First-principles data

ilmenite NaBiO3 (R-3) / AMSET without the carriers' screening of phonons (r2SCAN's bands fitted to HSE06's, with spin-orbit coupling) / mobility of electrons at 900 K by AMSET: 10 cm²/(V s) / peak power factor with electrons at 900 K by AMSET: 2.5 μW/(cm K²) / Seebeck coefficient with 10¹⁹ electrons per cm³ at 900 K by AMSET: -311 μV/K / peak figure of merit with electrons at 900 K for an assumed lattice: 0.19 / mobility of electrons at 900 K by AMSET along the second-best axis: 11 cm²/(V s) / rate at which polar phonons scatter electrons in the pure crystal at 900 K: 395.3 per ps
double perovskite La<sub>2</sub>MgO<sub>6</sub>Pt / AMSET without the carriers' screening of phonons (r2SCAN's bands fitted to HSE06's, with spin-orbit coupling) / mobility of electrons at 900 K by AMSET: 1 cm²/(V s) / peak power factor with electrons at 900 K by AMSET: 2.4 μW/(cm K²) / Seebeck coefficient with 10¹⁹ electrons per cm³ at 900 K by AMSET: -560 μV/K / peak figure of merit with electrons at 900 K for an assumed lattice: 0.20 / mobility of electrons at 900 K by AMSET along the second-best axis: 1 cm²/(V s) / rate at which polar phonons scatter electrons in the pure crystal at 900 K: 1059.9 per ps
magnesium cadmium selenide (Mg<sub>2</sub>CdSe<sub>3</sub>) (Cc) / AMSET without the carriers' screening of phonons (r2SCAN's bands fitted to HSE06's, with spin-orbit coupling) / mobility of electrons at 900 K by AMSET: 39 cm²/(V s) / peak power factor with electrons at 900 K by AMSET: 3.8 μW/(cm K²) / Seebeck coefficient with 10¹⁹ electrons per cm³ at 900 K by AMSET: -237 μV/K / peak figure of merit with electrons at 900 K for an assumed lattice: 0.27 / mobility of electrons at 900 K by AMSET along the second-best axis: 38 cm²/(V s) / rate at which polar phonons scatter electrons in the pure crystal at 900 K: 199.8 per ps
thallium indium sulfide-III / AMSET without the carriers' screening of phonons (r2SCAN's bands fitted to HSE06's, with spin-orbit coupling) / mobility of electrons at 900 K by AMSET: 18 cm²/(V s) / peak power factor with electrons at 900 K by AMSET: 7.5 μW/(cm K²) / Seebeck coefficient with 10¹⁹ electrons per cm³ at 900 K by AMSET: -344 μV/K / peak figure of merit with electrons at 900 K for an assumed lattice: 0.47 / mobility of electrons at 900 K by AMSET along the second-best axis: 20 cm²/(V s) / rate at which polar phonons scatter electrons in the pure crystal at 900 K: 276.2 per ps
tin(II) tungstate (SnWO<sub>4</sub>) (Pnna), temperature: 900, carriers: electrons, doping: 19 / AMSET, without screening, in r2SCAN with spin-orbit coupling / mobility of electrons at 900 K by AMSET: 1 cm²/(V s) / Seebeck coefficient with 10¹⁹ electrons per cm³ at 900 K by AMSET: -513 μV/K / peak power factor with electrons at 900 K by AMSET: 3.0 μW/(cm K²)
cesium beryllium phosphide (CsBe<sub>4</sub>P<sub>3</sub>) (P4/mmm) / AMSET without the carriers' screening of phonons (r2SCAN's bands fitted to HSE06's, with spin-orbit coupling) / mobility of electrons at 900 K by AMSET: 17 cm²/(V s) / peak power factor with electrons at 900 K by AMSET: 16.4 μW/(cm K²) / Seebeck coefficient with 10¹⁹ electrons per cm³ at 900 K by AMSET: -401 μV/K / peak figure of merit with electrons at 900 K for an assumed lattice: 0.75 / mobility of electrons at 900 K by AMSET along the second-best axis: 22 cm²/(V s) / rate at which polar phonons scatter electrons in the pure crystal at 900 K: 239.5 per ps
calcium bismuth oxide (CaBi<sub>2</sub>O<sub>4</sub>) (C2/m) / AMSET without the carriers' screening of phonons (r2SCAN's bands fitted to HSE06's, with spin-orbit coupling) / mobility of electrons at 900 K by AMSET: 5 cm²/(V s) / peak power factor with electrons at 900 K by AMSET: 2.8 μW/(cm K²) / Seebeck coefficient with 10¹⁹ electrons per cm³ at 900 K by AMSET: -368 μV/K / peak figure of merit with electrons at 900 K for an assumed lattice: 0.20 / mobility of electrons at 900 K by AMSET along the second-best axis: 6 cm²/(V s) / rate at which polar phonons scatter electrons in the pure crystal at 900 K: 625.8 per ps
cesium indium sulfide (CsIn<sub>5</sub>S<sub>8</sub>) (C2/m) / AMSET without the carriers' screening of phonons (r2SCAN's bands fitted to HSE06's, with spin-orbit coupling) / mobility of electrons at 900 K by AMSET: 11 cm²/(V s) / peak power factor with electrons at 900 K by AMSET: 4.1 μW/(cm K²) / Seebeck coefficient with 10¹⁹ electrons per cm³ at 900 K by AMSET: -328 μV/K / peak figure of merit with electrons at 900 K for an assumed lattice: 0.27 / mobility of electrons at 900 K by AMSET along the second-best axis: 13 cm²/(V s) / rate at which polar phonons scatter electrons in the pure crystal at 900 K: 377.4 per ps
calcium bismuth oxide (CaBi<sub>4</sub>O<sub>9</sub>) (P2/c) / AMSET without the carriers' screening of phonons (r2SCAN's bands fitted to HSE06's, with spin-orbit coupling) / mobility of electrons at 900 K by AMSET: 1 cm²/(V s) / peak power factor with electrons at 900 K by AMSET: 1.8 μW/(cm K²) / Seebeck coefficient with 10¹⁹ electrons per cm³ at 900 K by AMSET: -486 μV/K / peak figure of merit with electrons at 900 K for an assumed lattice: 0.15 / mobility of electrons at 900 K by AMSET along the second-best axis: 1 cm²/(V s) / rate at which polar phonons scatter electrons in the pure crystal at 900 K: 751.9 per ps
Ag<sub>2</sub>AlInS<sub>2</sub>Se<sub>2</sub> (C2) / AMSET without the carriers' screening of phonons (r2SCAN's bands fitted to HSE06's, with spin-orbit coupling) / mobility of electrons at 900 K by AMSET: 52 cm²/(V s) / peak power factor with electrons at 900 K by AMSET: 4.8 μW/(cm K²) / Seebeck coefficient with 10¹⁹ electrons per cm³ at 900 K by AMSET: -234 μV/K / peak figure of merit with electrons at 900 K for an assumed lattice: 0.34 / mobility of electrons at 900 K by AMSET along the second-best axis: 53 cm²/(V s) / rate at which polar phonons scatter electrons in the pure crystal at 900 K: 144.5 per ps
MgSeTeZn (Pca2<sub>1</sub>), temperature: 900, bands: hse06, carriers: electrons, doping: 19 / AMSET without the carriers' screening of phonons (r2SCAN's bands fitted to HSE06's, with spin-orbit coupling) / mobility of electrons at 900 K by AMSET: 70 cm²/(V s) / mobility of electrons at 900 K by AMSET along the second-best axis: 68 cm²/(V s) / share of polar phonons in the pure crystal's scattering of electrons at 900 K: 95 % / rate at which polar phonons scatter electrons in the pure crystal at 900 K: 127.0 per ps / mobility with 10¹⁹ electrons per cm³ at 900 K by AMSET: 57 cm²/(V s) / conductivity with 10¹⁹ electrons per cm³ at 900 K by AMSET: 91 S/cm
MgCdSe2 (Pna21), temperature: 900, bands: hse06, carriers: electrons, doping: 19 / AMSET without the carriers' screening of phonons (r2SCAN's bands fitted to HSE06's, with spin-orbit coupling) / mobility of electrons at 900 K by AMSET: 43 cm²/(V s) / mobility of electrons at 900 K by AMSET along the second-best axis: 42 cm²/(V s) / share of polar phonons in the pure crystal's scattering of electrons at 900 K: 96 % / rate at which polar phonons scatter electrons in the pure crystal at 900 K: 192.5 per ps / mobility with 10¹⁹ electrons per cm³ at 900 K by AMSET: 37 cm²/(V s) / conductivity with 10¹⁹ electrons per cm³ at 900 K by AMSET: 59 S/cm
As<sub>4</sub>Be<sub>2</sub>GePb (I-4) / AMSET without the carriers' screening of phonons (r2SCAN's bands fitted to HSE06's, with spin-orbit coupling) / mobility of electrons at 900 K by AMSET: 144 cm²/(V s) / peak power factor with electrons at 900 K by AMSET: 30.9 μW/(cm K²) / Seebeck coefficient with 10¹⁹ electrons per cm³ at 900 K by AMSET: -246 μV/K / peak figure of merit with electrons at 900 K for an assumed lattice: 1.01 / mobility of electrons at 900 K by AMSET along the second-best axis: 186 cm²/(V s) / rate at which polar phonons scatter electrons in the pure crystal at 900 K: 36.9 per ps
HgZnSeS (R3m) / AMSET without the carriers' screening of phonons (r2SCAN's bands fitted to HSE06's, with spin-orbit coupling) / mobility of electrons at 900 K by AMSET: 90 cm²/(V s) / peak power factor with electrons at 900 K by AMSET: 4.2 μW/(cm K²) / Seebeck coefficient with 10¹⁹ electrons per cm³ at 900 K by AMSET: -180 μV/K / peak figure of merit with electrons at 900 K for an assumed lattice: 0.30 / mobility of electrons at 900 K by AMSET along the second-best axis: 90 cm²/(V s) / rate at which polar phonons scatter electrons in the pure crystal at 900 K: 134.5 per ps
InN<sub>4</sub>PZn<sub>2</sub> (Pmn2<sub>1</sub>) / AMSET without the carriers' screening of phonons (r2SCAN's bands fitted to HSE06's, with spin-orbit coupling) / mobility of electrons at 900 K by AMSET: 31 cm²/(V s) / peak power factor with electrons at 900 K by AMSET: 4.0 μW/(cm K²) / Seebeck coefficient with 10¹⁹ electrons per cm³ at 900 K by AMSET: -263 μV/K / peak figure of merit with electrons at 900 K for an assumed lattice: 0.29 / mobility of electrons at 900 K by AMSET along the second-best axis: 30 cm²/(V s) / rate at which polar phonons scatter electrons in the pure crystal at 900 K: 169.4 per ps
Mg2CdZn2Se5 (Imm2) / AMSET without the carriers' screening of phonons (r2SCAN's bands fitted to HSE06's, with spin-orbit coupling) / mobility of electrons at 900 K by AMSET: 53 cm²/(V s) / peak power factor with electrons at 900 K by AMSET: 4.2 μW/(cm K²) / Seebeck coefficient with 10¹⁹ electrons per cm³ at 900 K by AMSET: -221 μV/K / peak figure of merit with electrons at 900 K for an assumed lattice: 0.30 / mobility of electrons at 900 K by AMSET along the second-best axis: 51 cm²/(V s) / rate at which polar phonons scatter electrons in the pure crystal at 900 K: 166.5 per ps
bismuth cadmium selenide (Bi<sub>4</sub>CdSe<sub>7</sub>) (P2<sub>1</sub>/m), temperature: 900, bands: hse06, carriers: electrons, doping: 19 / AMSET without the carriers' screening of phonons (r2SCAN's bands fitted to HSE06's, with spin-orbit coupling) / mobility of electrons at 900 K by AMSET: 25 cm²/(V s) / mobility of electrons at 900 K by AMSET along the second-best axis: 20 cm²/(V s) / share of polar phonons in the pure crystal's scattering of electrons at 900 K: 94 % / rate at which polar phonons scatter electrons in the pure crystal at 900 K: 214.4 per ps / mobility with 10¹⁹ electrons per cm³ at 900 K by AMSET: 24 cm²/(V s) / conductivity with 10¹⁹ electrons per cm³ at 900 K by AMSET: 41 S/cm
In6MoO12 (R-3) / AMSET without the carriers' screening of phonons (r2SCAN's bands fitted to HSE06's, with spin-orbit coupling) / mobility of electrons at 900 K by AMSET: 0.0 cm²/(V s) / peak power factor with electrons at 900 K by AMSET: 0.9 μW/(cm K²) / Seebeck coefficient with 10¹⁹ electrons per cm³ at 900 K by AMSET: -586 μV/K / peak figure of merit with electrons at 900 K for an assumed lattice: 0.08 / mobility of electrons at 900 K by AMSET along the second-best axis: 0.0 cm²/(V s) / rate at which polar phonons scatter electrons in the pure crystal at 900 K: 1280.0 per ps
scandium gallium telluride (ScGaTe<sub>3</sub>) (Cmc2<sub>1</sub>) / AMSET without the carriers' screening of phonons (r2SCAN's bands fitted to HSE06's, with spin-orbit coupling) / mobility of electrons at 900 K by AMSET: 20 cm²/(V s) / peak power factor with electrons at 900 K by AMSET: 20.5 μW/(cm K²) / Seebeck coefficient with 10¹⁹ electrons per cm³ at 900 K by AMSET: -407 μV/K / peak figure of merit with electrons at 900 K for an assumed lattice: 1.12 / mobility of electrons at 900 K by AMSET along the second-best axis: 27 cm²/(V s) / rate at which polar phonons scatter electrons in the pure crystal at 900 K: 147.2 per ps
MgSnP2 (I-42d), temperature: 900, carriers: electrons, doping: 19 / AMSET, without screening, in r2SCAN with spin-orbit coupling / mobility of electrons at 900 K by AMSET: 38 cm²/(V s) / Seebeck coefficient with 10¹⁹ electrons per cm³ at 900 K by AMSET: -429 μV/K / peak power factor with electrons at 900 K by AMSET: 37.9 μW/(cm K²)
ilmenite-type zinc tin trioxide (R-3) / AMSET without the carriers' screening of phonons (r2SCAN's bands fitted to HSE06's, with spin-orbit coupling) / mobility of electrons at 900 K by AMSET: 22 cm²/(V s) / peak power factor with electrons at 900 K by AMSET: 2.6 μW/(cm K²) / Seebeck coefficient with 10¹⁹ electrons per cm³ at 900 K by AMSET: -245 μV/K / peak figure of merit with electrons at 900 K for an assumed lattice: 0.19 / mobility of electrons at 900 K by AMSET along the second-best axis: 22 cm²/(V s) / rate at which polar phonons scatter electrons in the pure crystal at 900 K: 305.4 per ps
silver indium gallium sulfide (Ag<sub>2</sub>InGaS<sub>4</sub>) (I-4) / AMSET without the carriers' screening of phonons (r2SCAN's bands fitted to HSE06's, with spin-orbit coupling) / mobility of electrons at 900 K by AMSET: 60 cm²/(V s) / peak power factor with electrons at 900 K by AMSET: 5.0 μW/(cm K²) / Seebeck coefficient with 10¹⁹ electrons per cm³ at 900 K by AMSET: -230 μV/K / peak figure of merit with electrons at 900 K for an assumed lattice: 0.35 / mobility of electrons at 900 K by AMSET along the second-best axis: 58 cm²/(V s) / rate at which polar phonons scatter electrons in the pure crystal at 900 K: 122.6 per ps
Cu<sub>2</sub>Ga<sub>2</sub>S<sub>3</sub>Te (C2) / AMSET without the carriers' screening of phonons (r2SCAN's bands fitted to HSE06's, with spin-orbit coupling) / mobility of electrons at 900 K by AMSET: 108 cm²/(V s) / peak power factor with electrons at 900 K by AMSET: 8.0 μW/(cm K²) / Seebeck coefficient with 10¹⁹ electrons per cm³ at 900 K by AMSET: -232 μV/K / peak figure of merit with electrons at 900 K for an assumed lattice: 0.53 / mobility of electrons at 900 K by AMSET along the second-best axis: 110 cm²/(V s) / rate at which polar phonons scatter electrons in the pure crystal at 900 K: 65.5 per ps
bismuth magnesium telluride (Bi<sub>2</sub>MgTe<sub>4</sub>) (R-3m) / AMSET without the carriers' screening of phonons (r2SCAN's bands fitted to HSE06's, with spin-orbit coupling) / mobility of electrons at 900 K by AMSET: 32 cm²/(V s) / peak power factor with electrons at 900 K by AMSET: 12.0 μW/(cm K²) / Seebeck coefficient with 10¹⁹ electrons per cm³ at 900 K by AMSET: -166 μV/K / peak figure of merit with electrons at 900 K for an assumed lattice: 0.44 / mobility of electrons at 900 K by AMSET along the second-best axis: 45 cm²/(V s) / rate at which polar phonons scatter electrons in the pure crystal at 900 K: 162.1 per ps